Calculated properties

Formula, Space group, Case, Theory, Remark, Result
As_Ni defect at a site 2.0 Å under the (111) surface of ferromagnetically ordered Ni, -, -, BEEF-vdW on rescaled rev-vdW-DF2 geometries, the same calculation in rev-vdW-DF2 missed its lab check on pure metals, "substitution energy ΔE_sub (As source: AsH3 gas minus 3/2 H2, Ni sink: bulk ferromagnetic Ni) -1.07 eV; E_seg (vs. equivalent site 4.0 Å deep, negative when this site is preferred) 0.04 eV"
OH-terminated amorphous Ta2O5 (4.7 OH nm⁻²), -, "MoCl5 adsorbed, simulation cell cross-section 1.27 nm²", r²SCAN+rVV10, not checked against measurements; includes a surface proton's move; one patch of a glass that a learned potential made; the slab has a lower form, E_ads of the molecule (negative = bound) -2.54 eV
InGaZnO4 in the amorphous phase, -, "O atom (neighbours Ga at 1.84 Å (which has 4 O), Ga at 1.89 Å (5 O), In at 2.14 Å (6 O)), undefected host, quenched structure no. 7, broadening width 1 eV, energies corrected to reproduce the experimental peak in ZnO", r²SCAN with half a core hole, not checked against measurements; a learned potential made the glass, "σ_peak (O K-edge absorption, 1st of 3 peaks) 1.14 Mb; cross section at the 2nd of 3 maxima in the O K-edge NEXAFS 1.12 Mb; absolute height of the 3rd of 3 oxygen K-edge absorption peaks 0.74 Mb"
yttrium- and scandium-doped Pca2_1 Hf0.5Zr0.5O2 with the two dopants on 3.12% and 3.12% of the cation sites respectively and 1.56% of the O sites vacant for charge compensation, -, "σ = 0, Hf15Zr15YScO63 SQS (one configuration), monodomain, direction 1 = longest axis, direction 3 = +P defined from the fluorite structure", PBEsol, not checked against measurements, C44 80 GPa; C55 80 GPa; C66 114 GPa
amorphous SiCN:H dielectric whose H atomic fraction is 39% (represented by Si36N22C28H54), -, "reaction Si-C + CH3OH → Si-OCH3 + H-C of one molecule with one Si-C bond, one representative site, d(Si–C) = 1.89 Å, attacked Si bound to 3 N + 1 C, leaving C to 2 H + 2 Si, ∠Si–C–X = 107°, 110°, 115°", transition-state theory on r²SCAN+rVV10, not checked against measurements; the glass is a bond-switching model; no tunnelling or back reaction, "log10(A/s⁻¹) at 25 °C (ZPE term included in A) 13.2; log₁₀ k (k in s⁻¹, from the reactant complex, 400 °C) -11.7; base-10 logarithm of the per-bond reaction rate in s⁻¹ under equilibrium with the gas phase (p = 1 bar, T = 400 °C) -15.3; log10(A/s⁻¹) at 400 °C (ZPE term included in A) 12.0; log₁₀ k (k in s⁻¹, from the reactant complex, 900 °C) -1.9; base-10 logarithm of the per-bond reaction rate in s⁻¹ under equilibrium with the gas phase (p = 1 bar, T = 900 °C) -7.0"
bulk Al2O3, R-3c, etch reaction 1/2 Al2O3(s) + 3 HCl(g) + TMEDA(g) → AlCl3(TMEDA)(g) + 1.5 H2O(g) (TMEDA = tetramethylethylenediamine), HSE06-D3(BJ)//r²SCAN+rVV10, only r2SCAN+rVV10 has a lab check's verdict, overall reaction energy per atom removed -0.29 eV
beta-Si3N4, P6_3/m, "platinum interstitial, μ_tot(q = 0) = 0 μB, μ_tot(q = -1) = 1 μB", HISS + one-dimensional multiphonon theory with HSE06 coupling, "one charge is never the lowest (negative U); such values missed their lab check badly, and real capture can be far faster", "electron-capture cross section of the 0 charge state at 300 K, direct multiphonon process 5.4e-16 cm²"
gas-phase reaction Ni(EtCp)2 → NiH(EtCp) + cyclo[C(CHCH3)CHCHCHCH], -, -, ωB97M(2)//ωB97M-V, "the same calculation in ωB97M-V missed its lab check on main-group barriers; the saddle lies below the separated products; a bond opens before this saddle, over an unknown barrier", "ΔH‡(298 K), single step 233.1 kJ/mol"
"hydroxylated monoclinic HfO2(-111), with 2.3 terminal OH and 2.3 bridging OH per nm²", -, "band of the O-H stretch of hydrogen-bonded OH bonded to two Hf (one mode per cell) at the reacting site before the step OH* + aniline → NHPh* + H2O, 1.3 nm² cell", rev-vdW-DF2, not checked against measurements, infrared intensity per cell for polarization perpendicular to the surface 38 km/mol
CH2NH(a) → CHNH(a) + H(a) on the (110) face of CsCl-prototype RuSi terminated by both Ru and Si, -, -, harmonic transition-state theory on r²SCAN+rVV10//rev-vdW-DF2, the same calculation in rev-vdW-DF2 missed its lab check on barriers, "200 °C forward rate constant, log10(k/s⁻¹) 7.2; 300 °C forward rate constant, log10(k/s⁻¹) 8.3; 400 °C forward rate constant, log10(k/s⁻¹) 9.1; log10 of the site-normalized backward rate constant in s⁻¹ at unit coverages, 300 °C 8.5; reactive sticking coefficient at 300 °C (log10) 0.0"
reaction Mo((CH3)3CN)2(N(CH3)2)2* → Mo((CH3)3CN)(N(CH3)2)2* + (CH3)3CN* on Mo(110) precovered with 1.7 N(CH3)2 per nm², -, cell cross-section 1.75 nm^2, rev-vdW-DF2, -, "r(Mo···N) of the scissile bond in the transition structure 2.45 angstrom; rigid-slab imaginary frequency at the first-order saddle point, given as a positive number 112 cm-1; net QTAIM charge on the adsorbate in the transition state -1.78 e; ZPE correction to the forward barrier -0.08 eV"
gaseous SnCl3(NSi2H6), -, name: trichloro(disilylamido)tin, ωB97M-V//ωB97X-D3(BJ), the ion is at best metastable, "ΔE_relax (cation, neutral geometry → cation geometry) -0.67 eV"
substitutional Cl at the O site in a-InGaZnO with In:Ga:Zn = 1:2:1, -, "oxygen position formerly bound to gallium (1.85 Å), zinc (1.94 Å) and indium (2.27 Å)", HSE06 (relaxed in HSE06), a learned potential made the glass; not checked against measurements; one site in one model, "O vacancy filling energy relative to ½Cl2 (q = 0 empty, q = +1 filled, E_F at the CBM, negative if exothermic) -2.11 eV; O vacancy filling energy relative to ½Cl2 (q = +2 empty, q = +1 filled, E_F at the CBM, negative if exothermic) -3.35 eV"
"bare, unpassivated (001) surface of the C54 polymorph of TiSi2", -, "O atom (bonded to 2 Si and Ti of the surface) of reacted O3 (split into 3 × O (on Si and Ti)), surface coverage 0.64 nm⁻²", PBEsol ΔSCF on r²SCAN+rVV10 geometries, "its lab check passed, but had no case like this; the thin slab distorts; the surface is metastable, as it has a lower form; other products may be lower", "O 1s binding energy (referenced to the Fermi level, calibrated to one measured line) 531.75 eV"
polar Pca2₁ ZrO2 containing Al on 6.25% of cation sites together with compensating O-site vacancies on 1.56% of O sites, -, "film constrained in plane to the (001) net of the polar phase, biaxially strained by -1%, own lowest-energy orientation, alloy modeled by one Zr30Al2O63 SQS", PBEsol, not checked against measurements, computed band-gap energy (counting any defect levels) 3.61 eV
Ga(CH3)3 + SiH2Cl2 → GaH(CH3)2 + SiHCl2CH3 (gas-phase ligand exchange), -, -, transition-state theory with Eckart tunneling on CCSD(T)//ωB97X-D3(BJ), "not checked against measurements; its basis overbinds saddles with such heavy atoms, so the barrier is probably too low", base-10 logarithm of the limiting high-pressure rate constant k_∞ in cm³ molecule⁻¹ s⁻¹ at 100 °C -27.9; base-10 logarithm of the limiting high-pressure rate constant k_∞ in cm³ molecule⁻¹ s⁻¹ at 200 °C -25.2; base-10 logarithm of the limiting high-pressure rate constant k_∞ in cm³ molecule⁻¹ s⁻¹ at 300 °C -23.4; base-10 logarithm of the limiting high-pressure rate constant k_∞ in cm³ molecule⁻¹ s⁻¹ at 400 °C -22.1
"octafluorocyclobutane adsorbed on 4H-SiC(0001), with one OH on each top Si atom", -, "intact molecule, surface coverage 1.02 nm^-2", r²SCAN+rVV10, an idealized termination, surface deformation energy 0.01 eV; adsorbate deformation energy 0.01 eV; adsorbate-surface interaction energy E_int at the adsorbed geometry -0.41 eV; non-local van der Waals contribution to the adsorption energy -0.27 eV
clean Pt(111), -, "one impact of a neutral 6.8 eV Xe atom, polar angle of incidence 30°, impact parameters of 1.18 Å and 1.58 Å with respect to two first-layer Pt atoms, surface temperature 0 K, evaluated when the force on the projectile peaks", r²SCAN molecular dynamics, "one trajectory, not a mean", "force on the bombarding species 13.3 eV/Å; projectile–nearest Pt distance 2.13 angstrom; projectile depth coordinate measured from the host's highest atom (positive into the solid) -1.84 angstrom; E_kin,proj 2.51 eV"
Si–O bond cleavage in SiF3-OSiF3 (a cluster model of SiO2) by HF2⁻ in aqueous solution, -, "extra explicit waters: 3, etchant: 1 M, mechanism: associative", r²SCAN-D4/SMD//B3LYP-D4, "this method missed its lab check; the change with temperature is unreliable; rough, as its top isn't a saddle; a lower path may exist", "log₁₀(k_TST/s⁻¹) per bond (80 °C, [etchant] = 1 M) 3.7"
Si(111):H with one H per top Si, -, "etch step (*Si)SiH(OH)2 → *SiH + Si(OH)2(g) (Si(OH)2 leaving), 1.15 nm^2 surface supercell", RPBE//r²SCAN+rVV10, r2SCAN+rVV10 missed its lab check on desorption, reaction energy including product desorption 1.04 eV; product desorption energy -0.11 eV
porous low-k organosilicate glass (SiCOH) with two methyl groups per three Si atoms (simulated as Si27C18O45H54), -, "reaction Si-O + H2O → Si-OH + H-O of one molecule with one Si-O bond, breaking one 1.61 Å bond, chosen for its low saddle-point energy, between an attacked Si with 4 O ligands and a leaving O linking 2 Si at an angle of 148°", transition-state theory on r²SCAN+rVV10, not checked against measurements; the glass is a bond-switching model; may be several orders of magnitude too high; no tunnelling or back reaction, "log₁₀ k (k in s⁻¹, from the reactant complex, 25 °C) -9.4; base-10 logarithm of the per-bond reaction rate in s⁻¹ under equilibrium with the gas phase (p = 1 bar, T = 25 °C) -10.7"
amorphous In-Ga-Zn oxide (In:Ga:Zn = 1:1:2), -, "O atom (bonded to 2 Ga and 2 Zn at 1.94 to 2.09 Å), defect-free, quenched sample 6", r²SCAN with semicore states, such values missed their lab check; a learned potential made the glass, C_Q (e²qQ/h) of ¹⁷O -1.63 MHz
Ga–P oxidation by H2O2(aq) in GaP modeled as the GaCl2(H2O)-PH2 cluster, -, "microsolvated by 3 additional H2O, c(etchant) = 1 mol/L, oxidation in multiple steps", PBE0-D3(BJ)/SMD//B3LYP-D4, "this method missed its lab check; in ωB97M-V/SMD it lies below a neighboring minimum, so is no barrier from that side; includes the metal's uptake of water; the metal may hold too few waters", "relative free energy of the second transition structure (H transfer) at 25 °C, with the sum of the isolated reactants set to zero -327.7 kJ/mol"
bond-breaking step that turns adsorbed AlHF2 into adsorbed AlHF plus fluorine adatom on Al/Ir-terminated IrAl(110), -, -, r²SCAN+rVV10//rev-vdW-DF2, this method puts whole depositions too far uphill; a bond is so stretched that an adsorbate may be little more than its pieces, reaction energy for separately adsorbed reactants and products 1.13 eV